Be<sub>2</sub>Mn<sub>2</sub>Al<sub>3</sub>Rh<sub>5</sub>Se<sub>16</sub> [P2/m, monoclinic]; HSE06; theoretical bandgap energy 0.0 eV
KBiTi<sub>2</sub>O<sub>6</sub> [I4mm, tetragonal]; HSE06; theoretical minimum direct band gap 4.09 eV [experiment: K0.5Bi0.5TiO3 (alloy, P4mm): optical gap = 3.01 eV (ceramic, direct-gap Tauc plot, UV-visible Tauc plot)]